{"compound": "gaseous FeF(CO)2", "system": "name: dicarbonylfluoroiron", "method": "ωB97M-V//ωB97X-D3(BJ)", "remark": "a ground state's spin is unsure", "ΔE_elec (doublet − quartet) [eV]": 0.28}
{"compound": "clean alpha-Al₂O₃ (0001)", "system": "band of the Hf-Cl stretch of Cl bonded to Hf (one mode per cell) at the reacting site after the step HfCl4 → HfCl3* + Cl*, 1.4 nm² cell", "method": "PBEsol", "remark": "the product may have lower forms", "average length of the stretching bonds [Å]": 2.313}
{"compound": "amorphous indium-zinc oxide (1:3 In:Zn)", "system": "O atom (bonded to 1 In and 3 Zn at 1.96 to 2.43 Å), defect-free, quenched sample 3", "method": "r²SCAN", "remark": "such values missed their lab check; a learned potential made the glass; the sign means little, as η is near 1", "C_Q(¹⁷O) [MHz]": -3.49, "electric-field-gradient (EFG) asymmetry η": 0.94}
{"compound": "gaseous Nb(CH3)3Cl2", "method": "PBE0-D3(BJ)", "dipole moment μ [D]": 0.04, "ε_HOMO [eV]": -8.29, "computed HOMO-LUMO gap (E_LUMO − E_HOMO) [eV]": 5.45, "zero-point energy [kJ mol⁻¹]": 283.8, "S_m° (T = 298 K) [J/(mol K)]": 427}